1. Hf3TaS2Te5Se (Pm): r2SCAN+D3(BJ) lattice constant a 9.123 Å, lattice constant b 3.763 Å, lattice constant c 9.552 Å, density 7.585 g/cm³, mean distance to the nearest neighbour 2.667 Å, β of the conventional cell 91.04 °
2. Cu1 Ge1 Ti1(010) slab (No. 62), t_film = 7.6 Å: HSE06 (remark: doubtful: it includes the strain energy of another functional's geometry) surface energy 1.87 J/m2
3. Cs3Au2Br (P4/mmm), (110) surface, 11.9 Å film: LDA (remark: doubtful: it includes the strain energy of another functional's geometry) surface energy 0.23 J/m2
4. Ru4 Sc1 Sn6 (No. 121): PBEsol volume 20.4 Å³/atom
5. As1 F6 Na1 Rb2 (No. 225), Mg-on-Na substitution, 1 out of 4: r2SCAN+rVV10 net spin moment of the cell 1 μB, largest spin moment on one atom 0.123 μB
6. Ag2 Sc1 Zn1(110) slab (No. 99), t_film = 7.0 Å: PBEsol density of states within about 0.2 eV of the Fermi level 0.678 states/eV per atom
7. lutetium pyrogermanate (Lu₂Ge₂O₇) (No. 12), (110) slab, t_film = 10.7 Å: vdW-DF2 calculated smallest direct gap 3.456 eV
8. B2 Ca1 Pd8 Y1 (No. 162), neutral B-on-Pd antisite (13-fold site), vs. pure elements, 36 atoms/cell: r²SCAN formation energy 1.80 eV
9. Ca1 Co1 Si1(100) slab (No. 129), t_film = 13.5 Å: r²SCAN mean distance to the nearest neighbour 2.442 Å, distance between the film's outermost nuclei 12.23 Å, shortest distance between two atoms 2.177 Å
10. Pb8 S3 Se4 Te1 (No. 123), Cl-on-Se substitution (site 2 of 2), 1 out of 8: HSE06 calculated widest gap near the Fermi level 0.282 eV, calculated gap between filled and empty levels 0.000 eV
11. Au1 Co2 Zr2 (No. 127): PBEsol formation energy -0.45 eV/atom
12. C3 Si4 Sn3 (No. 8): HSE06 calculated band gap 0.00 eV
13. Hf2 S3 Se1 (No. 6), 2D sheet, layer count 2: rVV10 hole mass (harmonic mean over directions) 0.238 m_e
14. In4 S1 Se2 Te1 (No. 6), Sn-on-In substitution (site 4 of 8), 1 out of 16: rVV10 (remark: doubtful: the moment doesn't fit the electron count, so bands are partly filled on this k-mesh) net spin moment of the cell 0.629 μB, largest spin moment on one atom 0.073 μB
15. Co5 Ta1 Ti6 (No. 71): PBEsol lowest optical phonon at the zone centre (negative if imaginary) 120.1 cm⁻¹
16. LiCu2Si (Fm-3m), (110) surface, 4.0 Å film: r²SCAN mean distance to the nearest neighbour 2.418 Å, distance between the film's outermost nuclei 3.223 Å, shortest distance between two atoms 2.342 Å